r2SCAN with half a core hole run on amorphous gallium zinc oxide with an atomic Ga:Zn ratio of 5:1, O atom (of those within 4 Å) whose 1s level changes most at an O vacancy (charge +2) (remark: such values missed their lab check; a learned potential made the glass; some sites include a lasting rearrangement of the glass) finished: shift of the onset of the O K-edge absorption (relative to the same atom without the defect, mean over the 6 sites where it's bonded to 2 Ga and 1 Zn) = -0.15 eV, shift of the onset of the O K-edge absorption (relative to the same atom without the defect, mean over the 20 sites where it's bonded to 3 Ga) = 0.15 eV, shift of the onset of the O K-edge absorption (relative to the same atom without the defect, mean over the 5 sites where it's bonded to 3 Ga and 1 Zn) = -0.02 eV, shift of the centroid of the O K-edge absorption (relative to the same atom without the defect, mean over 35 sites) = -0.13 eV, shift of the centroid of the O K-edge absorption (relative to the same atom without the defect, lowest of 35 sites) = -0.79 eV, shift of the centroid of the O K-edge absorption (relative to the same atom without the defect, highest of 35 sites) = 0.62 eV
r2SCAN with a full core hole run on amorphous In-Ga oxide (In:Ga = 2:1), O atom (neighbours Ga at 1.86 Å (which has 4 O), Ga at 2.08 Å (4 O), In at 2.13 Å (5 O), In at 2.47 Å (6 O); 2.46 Å from the defect) at an O vacancy (charge 0; the missing O was bonded to 1 In and 2 Ga; nearest metals In at 1.8 Å, Ga at 1.8 Å, Ga at 2.7 Å, Ga at 3.0 Å and In at 3.6 Å) (remark: such values missed their lab check; a learned potential made the glass; the structure isn't a minimum in HSE06; it may ionize in a larger cell) finished: shift of the onset of the O K-edge absorption (relative to the same atom without the defect) = -0.37 eV, shift of the centroid of the O K-edge absorption (relative to the same atom without the defect) = -0.24 eV
r2SCAN with a full core hole run on a-In–Ga–Zn–O with cation ratio In:Ga:Zn = 1:1:4, O atom (neighbours Zn at 1.95 Å (which has 4 O), In at 2.12 Å (4 O), In at 2.15 Å (4 O), Zn at 2.26 Å (4 O); 2.56 Å from the defect) at an O vacancy (charge 0; the missing O was bonded to 1 In, 1 Ga and 2 Zn; nearest metals Ga at 1.6 Å, Zn at 1.7 Å, In at 2.1 Å, Zn at 2.6 Å and Ga at 3.3 Å) (remark: such values missed their lab check; a learned potential made the glass) finished: shift of the onset of the O K-edge absorption (relative to the same atom without the defect) = -0.45 eV, shift of the centroid of the O K-edge absorption (relative to the same atom without the defect) = -0.13 eV
r2SCAN with half a core hole run on a-In–Ga–Zn–O with cation ratio In:Ga:Zn = 1:4:1, O atom (of a hydroxyl; neighbours Ga at 1.84 Å (which has 4 O), Zn at 2.05 Å (4 O); H at 0.981 Å; 0.98 Å from the defect) at interstitial H (charge +1; as a hydroxyl; nearest metals Ga at 2.4 Å, Zn at 2.5 Å, Ga at 3.1 Å, Ga at 3.2 Å and Ga at 3.3 Å) (remark: such values missed their lab check; a learned potential made the glass; includes a lasting rearrangement of the glass) finished: shift of the onset of the O K-edge absorption (relative to the same atom without the defect) = 2.39 eV, shift of the centroid of the O K-edge absorption (relative to the same atom without the defect) = 1.57 eV
LAK with a full core hole on r2SCAN geometries run on low-density amorphous InGaZnO4 (4.75 g/cm³), O atom (neighbours Zn at 1.91 Å (which has 4 O), In at 2.07 Å (4 O), In at 2.20 Å (5 O); 2.87 Å from the defect) at an O vacancy (charge 0; the missing O was bonded to 3 In; nearest metals In at 1.8 Å, In at 1.9 Å, In at 2.3 Å, Ga at 3.2 Å and Zn at 3.6 Å) (remark: such values missed their lab check; a learned potential made the glass) finished: shift of the onset of the O K-edge absorption (relative to the same atom without the defect) = -0.65 eV, shift of the centroid of the O K-edge absorption (relative to the same atom without the defect) = 0.01 eV
r2SCAN with half a core hole run on a-In–Ga–Zn–O with cation ratio In:Ga:Zn = 1:3:6, O atom (neighbours Ga at 1.86 Å (which has 5 O), Zn at 1.87 Å (4 O), Zn at 1.91 Å (4 O); 2.98 Å from the defect) at an O vacancy (charge +2; the missing O was bonded to 1 Ga and 3 Zn; nearest metals Zn at 1.7 Å, Ga at 2.3 Å, Ga at 2.6 Å, Zn at 2.8 Å and Zn at 2.8 Å) (remark: such values missed their lab check; a learned potential made the glass; includes a lasting rearrangement of the glass) finished: shift of the onset of the O K-edge absorption (relative to the same atom without the defect) = -0.67 eV, shift of the centroid of the O K-edge absorption (relative to the same atom without the defect) = 0.26 eV
r2SCAN with a full core hole run on amorphous indium zinc oxide with an atomic In:Zn ratio of 1:5, O atom (neighbours Zn at 1.91 Å (which has 3 O), Zn at 2.07 Å (4 O), Zn at 2.14 Å (4 O), In at 2.14 Å (5 O); 2.35 Å from the defect) at an O vacancy (charge +2; the missing O was bonded to 1 In and 3 Zn; nearest metals Zn at 1.7 Å, Zn at 1.9 Å, Zn at 2.5 Å, In at 2.7 Å and Zn at 3.3 Å) (remark: such values missed their lab check; a learned potential made the glass; includes a lasting rearrangement of the glass) finished: shift of the onset of the O K-edge absorption (relative to the same atom without the defect) = 0.18 eV, shift of the centroid of the O K-edge absorption (relative to the same atom without the defect) = -0.23 eV
LAK with a full core hole on r2SCAN geometries run on amorphous gallium zinc oxide with an atomic Ga:Zn ratio of 1:1, O atom (neighbours Ga at 1.85 Å (which has 4 O), Zn at 1.93 Å (4 O), Zn at 2.09 Å (3 O), Zn at 2.13 Å (3 O); 3.22 Å from the defect) at an O vacancy (charge 0; the missing O was bonded to 1 Ga and 3 Zn; nearest metals Zn at 1.5 Å, Zn at 1.6 Å, Zn at 1.9 Å, Ga at 1.9 Å and Zn at 3.7 Å) (remark: such values missed their lab check; a learned potential made the glass) finished: shift of the onset of the O K-edge absorption (relative to the same atom without the defect) = 0.04 eV, shift of the centroid of the O K-edge absorption (relative to the same atom without the defect) = 0.34 eV
LAK with a full core hole on r2SCAN geometries run on a-In–Ga–Zn–O with cation ratio In:Ga:Zn = 3:1:1, O atom (neighbours Zn at 2.05 Å (which has 4 O), Zn at 2.08 Å (4 O), In at 2.10 Å (5 O), In at 2.16 Å (4 O); 2.46 Å from the defect) at an O vacancy (charge +2; the missing O was bonded to 3 In and 1 Zn; nearest metals In at 2.5 Å, In at 2.6 Å, Zn at 2.7 Å, In at 2.9 Å and In at 3.4 Å) (remark: such values missed their lab check; a learned potential made the glass) finished: shift of the onset of the O K-edge absorption (relative to the same atom without the defect) = -0.06 eV, shift of the centroid of the O K-edge absorption (relative to the same atom without the defect) = -0.13 eV
r2SCAN with half a core hole run on a-In–Ga–Zn–O with cation ratio In:Ga:Zn = 3:2:1, O atom (of a hydroxyl; neighbours In at 2.20 Å (which has 6 O), In at 2.21 Å (5 O); H at 1.002 Å; 1.0 Å from the defect) at interstitial H (charge +1; as a hydroxyl; nearest metals In at 2.4 Å, In at 2.6 Å, Ga at 3.0 Å, In at 3.1 Å and In at 3.3 Å) (remark: such values missed their lab check; a learned potential made the glass) finished: shift of the onset of the O K-edge absorption (relative to the same atom without the defect) = 1.42 eV, shift of the centroid of the O K-edge absorption (relative to the same atom without the defect) = 1.94 eV
LAK with a full core hole on r2SCAN geometries run on amorphous indium zinc oxide with an atomic In:Zn ratio of 5:1, O atom (of a hydroxyl; neighbours In at 2.27 Å (which has 5 O), In at 2.39 Å (6 O), In at 2.43 Å (6 O); H at 0.976 Å; 0.98 Å from the defect) at interstitial H (charge +1; as a hydroxyl; nearest metals In at 2.4 Å, In at 2.5 Å, In at 2.6 Å, In at 2.8 Å and In at 3.3 Å) (remark: such values missed their lab check; a learned potential made the glass) finished: shift of the onset of the O K-edge absorption (relative to the same atom without the defect) = 2.01 eV, shift of the centroid of the O K-edge absorption (relative to the same atom without the defect) = 0.56 eV
r2SCAN with half a core hole run on amorphous indium gallium oxide with an atomic In:Ga ratio of 1:2, O atom (neighbours Ga at 1.89 Å (which has 5 O), Ga at 2.07 Å (5 O), In at 2.09 Å (5 O), In at 2.22 Å (6 O); 3.97 Å from the defect) at an O vacancy (charge +2; the missing O was bonded to 2 In and 1 Ga; nearest metals Ga at 2.1 Å, In at 2.4 Å, In at 2.7 Å, Ga at 3.0 Å and Ga at 3.4 Å) (remark: such values missed their lab check; a learned potential made the glass) finished: shift of the onset of the O K-edge absorption (relative to the same atom without the defect) = 0.34 eV, shift of the centroid of the O K-edge absorption (relative to the same atom without the defect) = 0.47 eV
r2SCAN with half a core hole run on amorphous In-Ga oxide (In:Ga = 1:5), O atom (neighbours Ga at 1.96 Å (which has 4 O), Ga at 1.97 Å (4 O), In at 2.18 Å (5 O), In at 2.38 Å (6 O); 2.25 Å from the defect) at an O vacancy (charge +2; the missing O was bonded to 1 In and 2 Ga; nearest metals Ga at 2.1 Å, In at 2.3 Å, Ga at 3.1 Å, Ga at 3.5 Å and In at 3.6 Å) (remark: such values missed their lab check; a learned potential made the glass) finished: shift of the onset of the O K-edge absorption (relative to the same atom without the defect) = 0.33 eV, shift of the centroid of the O K-edge absorption (relative to the same atom without the defect) = -0.06 eV
LAK with a full core hole on r2SCAN geometries run on amorphous indium gallium oxide with an atomic In:Ga ratio of 1:1, O atom (neighbours Ga at 1.84 Å (which has 4 O), In at 2.08 Å (5 O), In at 2.14 Å (5 O); 3.66 Å from the defect) at an O vacancy (charge +2; the missing O was bonded to 1 In and 2 Ga; nearest metals Ga at 1.7 Å, Ga at 1.8 Å, In at 2.1 Å, Ga at 2.9 Å and Ga at 3.2 Å) (remark: such values missed their lab check; a learned potential made the glass; includes a lasting rearrangement of the glass) finished: shift of the onset of the O K-edge absorption (relative to the same atom without the defect) = 0.61 eV, shift of the centroid of the O K-edge absorption (relative to the same atom without the defect) = -0.23 eV
LAK with a full core hole on r2SCAN geometries run on a-In–Ga–Zn–O with cation ratio In:Ga:Zn = 10:1:1, O atom (neighbours In at 2.01 Å (which has 5 O), In at 2.08 Å (6 O); 3.85 Å from the defect) at an O vacancy (charge +2; the missing O was bonded to 2 In and 1 Ga; nearest metals Ga at 1.3 Å, In at 2.4 Å, In at 2.5 Å, Zn at 2.9 Å and In at 3.3 Å) (remark: such values missed their lab check; a learned potential made the glass; includes a lasting rearrangement of the glass) finished: shift of the onset of the O K-edge absorption (relative to the same atom without the defect) = -1.20 eV, shift of the centroid of the O K-edge absorption (relative to the same atom without the defect) = -0.23 eV
r2SCAN with a full core hole run on a-In–Ga–Zn–O with cation ratio In:Ga:Zn = 5:1:6, O atom (neighbours Zn at 2.02 Å (which has 4 O), Ga at 2.07 Å (5 O), Zn at 2.10 Å (4 O), In at 2.21 Å (5 O); 3.83 Å from the defect) at an O vacancy (charge +2; the missing O was bonded to 4 Zn; nearest metals Zn at 2.0 Å, Zn at 2.1 Å, Zn at 2.1 Å, Zn at 2.3 Å and Ga at 3.3 Å) (remark: such values missed their lab check; a learned potential made the glass) finished: shift of the onset of the O K-edge absorption (relative to the same atom without the defect) = -0.73 eV, shift of the centroid of the O K-edge absorption (relative to the same atom without the defect) = 0.37 eV
r2SCAN with half a core hole run on amorphous gallium zinc oxide with an atomic Ga:Zn ratio of 1:2, O atom (of a hydroxyl; neighbours Ga at 1.85 Å (which has 4 O), Zn at 2.00 Å (4 O), Zn at 2.32 Å (5 O); H at 1.002 Å; 1.0 Å from the defect) at interstitial H (charge +1; as a hydroxyl; nearest metals Zn at 2.2 Å, Ga at 2.5 Å, Zn at 2.5 Å, Zn at 2.9 Å and Ga at 3.0 Å) (remark: such values missed their lab check; a learned potential made the glass) finished: shift of the onset of the O K-edge absorption (relative to the same atom without the defect) = 1.94 eV, shift of the centroid of the O K-edge absorption (relative to the same atom without the defect) = 1.25 eV
LAK with a full core hole on r2SCAN geometries run on amorphous indium zinc oxide with an atomic In:Zn ratio of 1:3, O atom (neighbours In at 2.16 Å (which has 5 O), In at 2.21 Å (5 O), In at 2.32 Å (5 O), Zn at 2.48 Å (5 O); 1.65 Å from the defect) at an O vacancy (charge +2; the missing O was bonded to 3 In and 1 Zn; nearest metals In at 2.0 Å, Zn at 2.3 Å, In at 2.4 Å, In at 2.7 Å and In at 3.5 Å) (remark: such values missed their lab check; a learned potential made the glass; includes a lasting rearrangement of the glass) finished: shift of the onset of the O K-edge absorption (relative to the same atom without the defect) = -0.56 eV, shift of the centroid of the O K-edge absorption (relative to the same atom without the defect) = -1.01 eV
LAK with a full core hole on r2SCAN geometries run on a-In–Ga–Zn–O with cation ratio In:Ga:Zn = 1:3:2, O atom (neighbours Ga at 1.91 Å (which has 4 O), Zn at 1.96 Å (4 O), Zn at 2.11 Å (4 O), In at 2.20 Å (5 O); 2.18 Å from the defect) at an O vacancy (charge +2; the missing O was bonded to 3 Ga and 1 Zn; nearest metals Ga at 2.1 Å, Ga at 2.3 Å, Ga at 2.3 Å, Zn at 2.4 Å and Ga at 3.0 Å) (remark: such values missed their lab check; a learned potential made the glass) finished: shift of the onset of the O K-edge absorption (relative to the same atom without the defect) = 0.03 eV, shift of the centroid of the O K-edge absorption (relative to the same atom without the defect) = -0.24 eV
LAK with a full core hole on r2SCAN geometries run on a-In–Ga–Zn–O with cation ratio In:Ga:Zn = 2:2:1, O atom (of a hydroxyl; neighbours Ga at 1.97 Å (which has 5 O), Ga at 1.99 Å (5 O), Zn at 2.37 Å (5 O); H at 0.990 Å; 0.99 Å from the defect) at interstitial H (charge +1; as a hydroxyl; nearest metals Ga at 2.3 Å, Ga at 2.5 Å, Ga at 2.5 Å, In at 2.6 Å and Zn at 3.0 Å) (remark: such values missed their lab check; a learned potential made the glass) finished: shift of the onset of the O K-edge absorption (relative to the same atom without the defect) = 2.05 eV, shift of the centroid of the O K-edge absorption (relative to the same atom without the defect) = 0.89 eV
LAK with a full core hole on r2SCAN geometries run on amorphous gallium zinc oxide with an atomic Ga:Zn ratio of 1:5, O atom (neighbours Zn at 1.90 Å (which has 4 O), Zn at 1.94 Å (3 O), Zn at 2.01 Å (4 O), Zn at 2.06 Å (3 O); 2.82 Å from the defect) at an O vacancy (charge 0; the missing O was bonded to 4 Zn; nearest metals Zn at 1.5 Å, Zn at 1.7 Å, Zn at 2.0 Å, Zn at 2.1 Å and Zn at 2.8 Å) (remark: such values missed their lab check; a learned potential made the glass) finished: shift of the onset of the O K-edge absorption (relative to the same atom without the defect) = -0.18 eV, shift of the centroid of the O K-edge absorption (relative to the same atom without the defect) = 0.00 eV
LAK with a full core hole on r2SCAN geometries run on a-In–Ga–Zn–O with cation ratio In:Ga:Zn = 4:1:1, O atom (neighbours In at 2.12 Å (which has 6 O), In at 2.15 Å (4 O), In at 2.22 Å (6 O), In at 2.33 Å (5 O); 2.38 Å from the defect) at an O vacancy (charge 0; the missing O was bonded to 4 In; nearest metals In at 1.6 Å, In at 1.9 Å, In at 2.0 Å, In at 2.7 Å and In at 3.6 Å) (remark: such values missed their lab check; a learned potential made the glass) finished: shift of the onset of the O K-edge absorption (relative to the same atom without the defect) = -0.64 eV, shift of the centroid of the O K-edge absorption (relative to the same atom without the defect) = -0.35 eV
r2SCAN with half a core hole run on a-In–Ga–Zn–O with cation ratio In:Ga:Zn = 2:3:1, O atom (of a hydroxyl; neighbours Zn at 2.02 Å (which has 4 O), In at 2.19 Å (6 O), In at 2.25 Å (6 O); H at 1.017 Å; 1.02 Å from the defect) at interstitial H (charge +1; as a hydroxyl; nearest metals Ga at 2.5 Å, In at 2.6 Å, Zn at 2.7 Å, In at 2.8 Å and Ga at 2.8 Å) (remark: such values missed their lab check; a learned potential made the glass) finished: shift of the onset of the O K-edge absorption (relative to the same atom without the defect) = 1.64 eV, shift of the centroid of the O K-edge absorption (relative to the same atom without the defect) = 1.81 eV
r2SCAN with a full core hole run on a-In–Ga–Zn–O with cation ratio In:Ga:Zn = 4:2:3, O atom (of those within 4 Å) whose 1s level changes most at an O vacancy (charge +2) (remark: such values missed their lab check; a learned potential made the glass; some sites aren't minima in HSE06; some sites include a lasting rearrangement of the glass) finished: shift of the onset of the O K-edge absorption (relative to the same atom without the defect, mean over the 5 sites where it's bonded to 2 In, 1 Ga and 1 Zn) = 0.11 eV, shift of the onset of the O K-edge absorption (relative to the same atom without the defect, mean over the 3 sites where it's bonded to 3 In) = -0.03 eV, shift of the onset of the O K-edge absorption (relative to the same atom without the defect, mean over the 3 sites where it's bonded to 3 In and 1 Zn) = -0.50 eV, shift of the centroid of the O K-edge absorption (relative to the same atom without the defect, mean over 24 sites) = -0.07 eV, shift of the centroid of the O K-edge absorption (relative to the same atom without the defect, lowest of 24 sites) = -0.50 eV, shift of the centroid of the O K-edge absorption (relative to the same atom without the defect, highest of 24 sites) = 0.39 eV
r2SCAN with a full core hole run on amorphous In-Ga-Zn oxide (In:Ga:Zn = 2:1:3), O atom (neighbours Ga at 1.84 Å (which has 4 O), In at 2.13 Å (5 O), In at 2.15 Å (5 O); 2.36 Å from the defect) at an O vacancy (charge 0; the missing O was bonded to 1 In, 1 Ga and 2 Zn; nearest metals Zn at 1.6 Å, Zn at 1.6 Å, In at 2.0 Å, Ga at 2.3 Å and Zn at 3.3 Å) (remark: such values missed their lab check; a learned potential made the glass) finished: shift of the onset of the O K-edge absorption (relative to the same atom without the defect) = -0.29 eV, shift of the centroid of the O K-edge absorption (relative to the same atom without the defect) = -0.27 eV
r2SCAN with a full core hole run on amorphous form of In2O3, O atom (of a hydroxyl; neighbours In at 2.15 Å (which has 6 O), In at 2.25 Å (6 O), In at 2.27 Å (6 O); H at 0.992 Å; 0.99 Å from the defect) at interstitial H (charge +1; as a hydroxyl; nearest metals In at 2.6 Å, In at 2.6 Å, In at 2.6 Å, In at 2.7 Å and In at 2.8 Å) (remark: such values missed their lab check; a learned potential made the glass) finished: shift of the onset of the O K-edge absorption (relative to the same atom without the defect) = 2.17 eV, shift of the centroid of the O K-edge absorption (relative to the same atom without the defect) = 1.20 eV
LAK with a full core hole on r2SCAN geometries run on amorphous Ga2O3, O atom (neighbours Ga at 1.84 Å (which has 4 O), Ga at 1.85 Å (4 O), Ga at 2.11 Å (6 O); 3.77 Å from the defect) at an O vacancy (charge +2; the missing O was bonded to 3 Ga; nearest metals Ga at 1.6 Å, Ga at 2.5 Å, Ga at 2.7 Å, Ga at 3.2 Å and Ga at 3.3 Å) (remark: such values missed their lab check; a learned potential made the glass) finished: shift of the onset of the O K-edge absorption (relative to the same atom without the defect) = 0.32 eV, shift of the centroid of the O K-edge absorption (relative to the same atom without the defect) = 0.09 eV
LAK with a full core hole on r2SCAN geometries run on amorphous In-Ga-Zn oxide (In:Ga:Zn = 2:1:2), O atom (of those within 4 Å) whose 1s level changes most at an O vacancy (charge +2) (remark: such values missed their lab check; a learned potential made the glass; some sites include a lasting rearrangement of the glass) finished: shift of the onset of the O K-edge absorption (relative to the same atom without the defect, mean over 31 sites) = -0.20 eV, shift of the onset of the O K-edge absorption (relative to the same atom without the defect, lowest of 31 sites) = -1.38 eV, shift of the onset of the O K-edge absorption (relative to the same atom without the defect, highest of 31 sites) = 0.97 eV, scatter (1σ) of the shift of the onset of the O K-edge absorption (over 31 sites) = 0.49 eV, shift of the onset of the O K-edge absorption (relative to the same atom without the defect, mean over the 3 sites where it's bonded to 2 In and 1 Ga) = -0.21 eV, shift of the onset of the O K-edge absorption (relative to the same atom without the defect, mean over the 5 sites where it's bonded to 2 In, 1 Ga and 1 Zn) = -0.34 eV
LAK with a full core hole on r2SCAN geometries run on a-In–Ga–Zn–O with cation ratio In:Ga:Zn = 1:2:1, O atom (neighbours Ga at 1.79 Å (which has 3 O), Ga at 1.87 Å (4 O), Zn at 2.01 Å (4 O); 3.62 Å from the defect) at an O vacancy (charge +2; the missing O was bonded to 1 In, 1 Ga and 1 Zn; nearest metals In at 2.1 Å, Zn at 2.3 Å, Ga at 2.6 Å, Ga at 3.7 Å and Ga at 3.9 Å) (remark: such values missed their lab check; a learned potential made the glass) finished: shift of the onset of the O K-edge absorption (relative to the same atom without the defect) = -0.58 eV, shift of the centroid of the O K-edge absorption (relative to the same atom without the defect) = -0.28 eV
r2SCAN with half a core hole run on amorphous In-Zn oxide (In:Zn = 1:1), O atom (neighbours Zn at 1.93 Å (which has 3 O), In at 2.19 Å (6 O), In at 2.20 Å (6 O), In at 2.32 Å (5 O); 2.56 Å from the defect) at an O vacancy (charge +2; the missing O was bonded to 2 In and 2 Zn; nearest metals Zn at 2.4 Å, In at 2.5 Å, Zn at 2.7 Å, In at 2.8 Å and Zn at 2.9 Å) (remark: such values missed their lab check; a learned potential made the glass) finished: shift of the onset of the O K-edge absorption (relative to the same atom without the defect) = -0.08 eV, shift of the centroid of the O K-edge absorption (relative to the same atom without the defect) = -0.02 eV
r2SCAN with half a core hole run on amorphous indium zinc oxide with an atomic In:Zn ratio of 1:2, O atom (neighbours Zn at 2.02 Å (which has 4 O), In at 2.12 Å (5 O), Zn at 2.16 Å (5 O), In at 2.19 Å (4 O); 2.85 Å from the defect) at an O vacancy (charge 0; the missing O was bonded to 2 In and 1 Zn; nearest metals Zn at 1.6 Å, In at 1.7 Å, In at 1.8 Å, In at 3.3 Å and Zn at 3.6 Å) (remark: such values missed their lab check; a learned potential made the glass) finished: shift of the onset of the O K-edge absorption (relative to the same atom without the defect) = -0.56 eV, shift of the centroid of the O K-edge absorption (relative to the same atom without the defect) = -0.19 eV